Computed values

Crystal & Symmetry & Functional & Density of states at the Fermi level [per eV per atom] & Bare electronic specific heat coefficient γ [mJ/(mol K²)] \\
\hline
intermetallic Sr3GaAl & No. 59 & DFT-r2SCAN & 0.47 & 5.50 \\